crystal & system & theory & remark & energy change from the stoichiometric interface relative to O$_2$ and H$_2$ at 0 K, uncorrected [eV per OH added] \\
\hline
Pca2_1 Hf$_{0.5}$Zr$_{0.5}$O$_2$(001) ferroelectric capacitor with Si-terminated CoSi$_2$(001) electrodes under short-circuit boundary conditions & 8 cation planes thick, ordered alloy, fluorite-type CoSi2 strained to fit the film, abrupt single-domain model, polarization counted from cubic fluorite, with 1/2 O added and 1/2 H added for each outermost cation at its top interface, polarized toward the top interface & LDA on r²SCAN+rVV10 geometries & not checked against measurements; the electrode is strained by up to 5.1%; an electrode reconstructed; includes any change in the interface's reconstruction & -4.43 \\
polar Pca2_1 HfO$_2$(001) slab between the Ti faces of two TiN(111) electrodes shorted together & 8 cation planes thick, rock-salt TiN strained to fit the film, abrupt single-domain model, polarization counted from cubic fluorite, with 1/2 O added and 1/2 H added for each outermost cation at its top interface, polarized toward the top interface & PBEsol with a finer k-mesh on r²SCAN+rVV10 geometries & not checked against measurements; includes any change in the interface's reconstruction & -6.21 \\